Crystal	Symmetry	Case	Functional	Remark	Result
La2Co	R-3m	on the lattice of La2Rh	vdW-DF-C09	-	DOS within ~0.2 eV of E_F 1.065 states/eV per atom; mean Fermi speed 3.505 10⁵ m/s
ZrWS3Se	Pm	-	GFN1-xTB (tight binding)	doubtful: it relaxed to a cell whose proportions differ from the given one's by over 8%	calculated electronic band gap 0.0 eV
CsIF2	P63/mmc	-	PBEsol	-	average ε_∞ 2.418; long-wavelength refractive index n_∞ averaged over polarisation directions 1.555; n_e − n_o 0.121
Ti2Ta2Ru2Co3Ni3	Cm	-	MACE-MPA-0 (machine-learned potential)	-	formation energy from the elements -0.3 eV/atom
Hf2FeIr	P4/mmm	-	MACE-MPA-0 (machine-learned potential)	-	formation energy from the elements -0.6 eV/atom
Ca2Au2Ga3Al	Cm	at 8 GPa	PBEsol	-	volume per atom 18 Å³/atom
Cr4RuIr4	Imm2	-	LDA	doubtful: it includes the strain energy of another functional's geometry	formation energy from the elements 0.0 eV/atom
CsRb3P2Br10	Pmm2	at 1.5 GPa	DD-PBE0+SOC	-	calculated smallest direct gap 4.188 eV